Computed values

One HF molecule in OSG (SiCOH) with two methyl groups per three Si atoms (modeled as Si27C18O45H54) (at the bottleneck of one simulation cell, centered 1.93 Å from the nearest atom of the unperturbed glass, shortest guest–host contact H···H 2.10 Å) was studied in rev-vdW-DF2 on r²SCAN+rVV10 geometries (remark: not checked against measurements; the glass is a bond-switching model; the gas only turns or shifts at the saddle), where its barrier to permeation (highest point of the easiest path through the glass, relative to the free gas) equals -0.15 eV and its barrier to diffusion (highest point of the easiest path through the glass, relative to the lowest site) equals 0.30 eV.
One N2 molecule in amorphous Al2SiO5 was studied in PBE0-D3(BJ) on r²SCAN+rVV10 geometries (remark: not checked against measurements; a learned potential made the glass; in some cells a lower path may be missing, or the top is approximate, as no saddle converged), where its barrier to permeation (highest point of the easiest path through the glass, relative to the free gas, median over 5 cells) equals 2.89 eV.
One Kr atom in hydrogenated amorphous silicon nitride (SiN:H) with 20% H (modelled as Si44N62H26) (at one cell's bottleneck, in a ring of 7 Si and 7 N atoms, centred 1.42 Å from the nearest atom of the undisturbed glass, closest contact Kr to H 2.19 Å) was studied in r²SCAN+rVV10 (remark: not checked against measurements; the glass is a bond-switching model; bonds of the glass change), where its barrier to permeation (highest point of the easiest path through the glass, relative to the free gas) equals 4.64 eV, its barrier to diffusion (highest point of the easiest path through the glass, relative to the lowest site) equals 4.19 eV and its zero-point correction to the barrier to permeation equals 0.03 eV.
Within rev-vdW-DF2 on r²SCAN+rVV10 geometries, one HCl molecule in fluorosilicate glass (SiOF) with 7% F (modelled as Si36F8O68) (at one cell's bottleneck, in a ring of 7 Si and 7 O atoms, centred 2.02 Å from the nearest atom of the undisturbed glass, closest contact H to O 1.80 Å) (remark: not checked against measurements; the glass is a bond-switching model) is found to have a barrier to permeation (highest point of the easiest path through the glass, relative to the free gas) of 0.85 eV and a barrier to diffusion (highest point of the easiest path through the glass, relative to the lowest site) of 1.29 eV.